DFT results

According to PBEsol, UCoP2 [P4/nmm] has a lattice constant a of 3.654 Å, a c-axis length of 8.990 Å, a density ρ of 9.931 g/cm³, a mean nearest-neighbor separation of 2.470 Å and a closest atom–atom distance of 2.256 Å. According to WC, the (100) orthorhombic BeCdSe2 surface [Pmn21] (7.8 Å thick) has an EA of 3.75 eV.